rock-salt InAs (space group Fm-3m), neutral Fe interstitial, 32-atom cell; DFT-r2SCAN; largest shift of a host atom 0.289 Å
TiMoCo6 (space group Pmm2, #25); DFT-PBEsol; lattice constant a 4.018 Å; lattice constant b 5.024 Å; lattice constant c 4.397 Å
Y3Sc2InN6 (space group P-3m1, #164), Y_Sc^{0}, periodic cell with 36 atoms; r2SCAN+D3(BJ); calculated widest gap near the Fermi level 0.840 eV; calculated gap between filled and empty levels 0.840 eV
Cu6ZnO8 (space group Fm-3m, #225), Al_Zn, substitution level 1/4; LDA+U; density of states within about 0.4 eV of the Fermi level 0.435 states/eV per atom
TiCoIr (space group Imma, #74); DFT (LDA); density of states within about 0.4 eV of the Fermi level 1.397 states/eV per atom
Ti2GaGe3 (space group Amm2, #38); PET-OMAD-S (machine-learned potential) (remark: without LO-TO splitting); highest zone-center phonon 289 cm-1
Pt5Se9Te (space group P3m1), neutral Se vacancy (site 7 of 9), 45-atom cell, from the pure elements; OFR2 (remark: doubtful: it includes the strain energy of another functional's geometry); formation energy 1.91 eV
TiNiCu2, (001) film, about 10 Å thick ({001} on the underlying tetragonal axes), with Al for the outermost Cu; DFT-r2SCAN; density of states within about 0.2 eV of the Fermi level 0.432 states/eV per atom